Computed values

With PBEsol on HSE06 geometries, we obtain for an Ag-on-Hf substitution in HfZrO₄ (space group Pc) (polar orthorhombic phase, Hf and Zr in alternate (001) planes, charge 0, spin 1/2, about C1 symmetry, nucleus: O with 1 Ag at 2.06 Å, 2 Zr at 2.15 to 2.31 Å and 1 Hf at 2.19 Å, 2.64 Å from the atom with the most spin) an isotropic ¹⁷O hyperfine constant A_iso of -4.66 MHz, a ¹⁷O anisotropic hfi parameter (A∥ − a)/2 of -2.98 MHz, a ¹⁷O NQCC of -5.00 MHz and a site spin magnetisation (Voronoi-cell integration) of 0.016 electrons.

Calculations on the complex formed by an O vacancy and a S-on-O substitution in low quartz (SiO₂) (charge -1, spin 1/2, about C1 symmetry, nucleus: O with 2 Si at 1.60 to 1.69 Å, 1.69 Å from the atom with the most spin) with PBEsol on HSE06 geometries (remark: a lower, rearranged state exists) yield an isotropic ¹⁷O hyperfine constant A_iso of -72.5 MHz, a ¹⁷O anisotropic hfi parameter (A∥ − a)/2 of -13.4 MHz, a ¹⁷O NQCC of -3.81 MHz and a site spin magnetisation (Voronoi-cell integration) of 0.089 electrons.